Compound	System	Theory	Remark	Result
bare TiN(100)	surface Ti atom (bonded to H and 5 N; 0.1 Å above the adsorbate-free surface's top heavy atom) beside the adsorbed product of the step H2S → SH* + H* (H2S dissociates at a bond to H), coverage 0.86 per nm²	r2SCAN ΔSCF on r2SCAN+rVV10 geometries	its lab check passed, but had no case like this; its calibration, in a metal, may not carry over; the product may have lower forms	Ti 2p3/2 binding energy (referenced to the Fermi level, calibrated to one measured line) 455.02 eV
hydroxylated anatase TiO$_2$(001) surface (4.7 terminal OH/nm²)	surface Ti atom (bonded to 6 O; 1.4 Å below the adsorbate-free surface's top heavy atom) beside intact adsorbed HfI4, surface coverage 0.78 nm⁻²	r2SCAN ΔSCF on r2SCAN+rVV10 geometries	its lab check passed, but had no case like this; the real surface's full reconstruction is left out; its calibration, in a metal, may not carry over; less sure, as electrons probably drifted into a level that the hole pulls down; less sure for a transition metal in a compound	Ti 2p3/2 binding energy (referenced to the vacuum level of the adsorbate-free surface, calibrated to one measured line) 462.94 eV
Ir(111) with one fcc-bound O atom per four top-layer Ir atoms (2×2 periodicity)	Ti atom (in Br3Ti; bonded to 3 Br, and to 2 O of the surface) of reacted TiBr4 (split into Br3Ti (on Ir and O) and Br (on Ir)), surface coverage 0.98 nm⁻²	PBEsol ΔSCF on r2SCAN+rVV10 geometries	its lab check passed, but had no case like this; its calibration, in a metal, may not carry over; other products may be lower; less sure for a transition metal in a compound	Ti 2p3/2 binding energy (referenced to the Fermi level, calibrated to one measured line) 455.17 eV
clean C54-TiSi$_2$(001)	surface Ti atom (bonded to 6 Si, and to O of the adsorbate; level with the adsorbate-free surface's top heavy atom) beside reacted SOCl2 (split into S (on Si and Ti), O (on Si and Ti) and 2 × Cl (on Ti)), surface coverage 0.64 nm⁻²	RPBE ΔSCF on r2SCAN+rVV10 geometries	its lab check passed, but had no case like this; the thin slab distorts; the surface is metastable, as it has a lower form; its calibration, in a metal, may not carry over; other products may be lower	Ti 2p3/2 binding energy (referenced to the Fermi level, calibrated to one measured line) 454.16 eV
amorphous Al2O3 between TiN(001) electrodes with 5.2 more O per nm²	Ti atom (bonded to 5 N at 1.93 to 2.14 Å; 2.3 Å from the defect's centre; 0.3 Å into the electrode from the electrode's outer plane) at an O vacancy (2.1 Å into the amorphous Al2O3 from the electrode's outer plane) in a stack	r2SCAN ΔSCF	atoms' shifts narrowly missed their lab check; one small model of the interface; the stack has a lower, rebuilt form	Ti 2p3/2 BE (vs. E$_F$, calibrated to one measured line) 455.30 eV; Ti 2p binding energy shift with respect to the average peak position within the electrode without the defect 0.27 eV
Mo(110)/m-HfO$_2$(010)/Mo(110) MIM structure with 5.6 added oxygen atoms per nm²	added Ti atom (bonded to 7 O at 1.92 to 2.32 Å; 3.2 Å into the monoclinic HfO2(010) from the electrode's outer plane) at Ti on Hf's site (3.2 Å into the monoclinic HfO2(010) from the electrode's outer plane) in a stack	r2SCAN ΔSCF	atoms' shifts narrowly missed their lab check; one small model of the interface; a final state screened by an electron from the metal, up to 1 eV under the poorly screened one; the oxide's binding energies are probably too high	Ti 2p3/2 BE (vs. E$_F$, calibrated to one measured line) 456.70 eV
clean Si-Co-Si trilayer-terminated CoSi$_2$(111)	Ti atom (in I3Ti; bonded to 3 I, and to 4 Si and 3 Co of the surface) of reacted TiI4 (split into I3Ti (on Co and Si) and I (on Co and Si)), surface coverage 0.91 nm⁻²	RPBE ΔSCF on r2SCAN+rVV10 geometries	its lab check passed, but had no case like this; its calibration, in a metal, may not carry over; other products may be lower; less sure for a transition metal in a compound	Ti 2p3/2 binding energy (referenced to the Fermi level, calibrated to one measured line) 454.24 eV
hydroxylated (-111) face of monoclinic-phase HfO$_2$ bearing 2.3 terminal and 2.3 bridging OH groups per square nanometer	Ti atom (bonded to 4 I, and to O of the surface) of intact adsorbed TiI4, surface coverage 0.76 nm⁻²	PBEsol ΔSCF on r2SCAN+rVV10 geometries	its lab check passed, but had no case like this; its calibration, in a metal, may not carry over; a bond of the surface opens; less sure, as electrons probably drifted into a level that the hole pulls down; less sure for a transition metal in a compound	Ti 2p3/2 binding energy (referenced to the vacuum level of the adsorbate-free surface, calibrated to one measured line) 461.83 eV